{"formula": "monoclinic ordered BeTe0.6Se0.4", "sg": "C2, No. 5", "case": "temperature: 300", "xc": "r2SCAN+rVV10", "lattice thermal conductivity in its best direction at 300 K by the Boltzmann equation in r2SCAN [W/(m K)]": 38.36, "mean lattice thermal conductivity with one isotope of each element at 300 K by the Boltzmann equation in r2SCAN [W/(m K)]": 53.23, "share of the heat-carrying phonons' scattering that is by four-phonon collisions at 300 K by the Boltzmann equation in r2SCAN [%]": 5.5, "free path beyond which half of the heat is carried at 300 K by the Boltzmann equation in r2SCAN [nm]": 195.4, "lattice thermal conductivity along a at 300 K by the Boltzmann equation in r2SCAN [W/(m K)]": 38.35, "lattice thermal conductivity along b at 300 K by the Boltzmann equation in r2SCAN [W/(m K)]": 35.78}
{"formula": "orthorhombic Sc2OSe2", "sg": "Pnma, No. 62", "case": "temperature: 300", "xc": "r2SCAN", "lattice thermal conductivity in its best direction at 300 K by the Boltzmann equation in r2SCAN [W/(m K)]": 7.40, "mean lattice thermal conductivity with one isotope of each element at 300 K by the Boltzmann equation in r2SCAN [W/(m K)]": 4.55, "share of the heat-carrying phonons' scattering that is by four-phonon collisions at 300 K by the Boltzmann equation in r2SCAN [%]": 6.3, "free path beyond which half of the heat is carried at 300 K by the Boltzmann equation in r2SCAN [nm]": 43.3, "lattice thermal conductivity along a at 300 K by the Boltzmann equation in r2SCAN [W/(m K)]": 2.83, "lattice thermal conductivity along b at 300 K by the Boltzmann equation in r2SCAN [W/(m K)]": 7.40}
{"formula": "MgAl2GeN4", "sg": "Pmn21", "xc": "r2SCAN", "lattice thermal conductivity in its best direction at 300 K by the Boltzmann equation in r2SCAN [W/(m K)]": 90.51}
{"formula": "CuZnAlTe3", "sg": "Cm", "xc": "r2SCAN+rVV10", "lattice thermal conductivity in its best direction at 300 K by the Boltzmann equation in r2SCAN [W/(m K)]": 12.35}
{"formula": "MgZnTi2O6", "sg": "R3", "xc": "r2SCAN", "lattice thermal conductivity in its best direction at 300 K by the Boltzmann equation in r2SCAN [W/(m K)]": 6.61}
{"formula": "delafossite LuAgO2", "sg": "R-3m, No. 166", "xc": "r2SCAN", "lattice thermal conductivity in its best direction at 300 K by the Boltzmann equation in r2SCAN [W/(m K)]": 14.96, "share of the lattice thermal conductivity in r2SCAN at 300 K that is left in grains of 50 nm [%]": 48.2}
{"formula": "orthorhombic LiSrSb", "sg": "Pnma, No. 62", "xc": "r2SCAN", "lattice thermal conductivity in its best direction at 300 K by the Boltzmann equation in r2SCAN [W/(m K)]": 3.92}
{"formula": "Zn2SiO4-III", "sg": "Pnma", "xc": "r2SCAN", "lattice thermal conductivity in its best direction at 300 K by the Boltzmann equation in r2SCAN [W/(m K)]": 12.72}